Compound & System & Functional & Remark & log10 of the complex formation constant at 25 °C \\
\hline
binding of C6H4O2²⁻ to [Ti(H2O)6]³⁺ in water to give [Ti(C6H4O2)(H2O)4]⁺ and 2 H2O & ligand, in any protonation state: catecholate & r2SCAN-D4/SMD//B3LYP-D4 with no outer waters & the same calculation in ωB97M-V/SMD missed its lab check; the method's mean absolute error on like measurements is 10.1 log units & 43.1 \\